YbCo(OH)₂Cl₂ [Pm, no. 6] was studied in r2SCAN+U+rVV10, where its heat of formation equals -1.69 eV/atom.
Within r2SCAN+rVV10, IrTe7Br7 [P-1] is found to have a heat of formation of -0.34 eV/atom.
Within r2SCAN+rVV10, ordered Rb₀.₅Na₁.₅S [C2/m, no. 12] is found to have a heat of formation of -1.21 eV/atom.
TlMgAlCl₆ [P312, no. 149] was studied in r2SCAN+rVV10, where its heat of formation equals -1.83 eV/atom.
Within r²SCAN, Ca₄HgCdPb₂ [R3̄m, no. 166] is found to have a heat of formation of -0.65 eV/atom.
C₁₅H₁₆N₂O₃ [P1̄, no. 2] was studied in r2SCAN+rVV10, where its heat of formation equals -0.22 eV/atom.
AcInPuO6 [P-31c] was studied in r2SCAN+U, where its heat of formation equals -2.72 eV/atom.
C6H9N3S [P-1] was studied in r2SCAN+rVV10, where its heat of formation equals -0.07 eV/atom.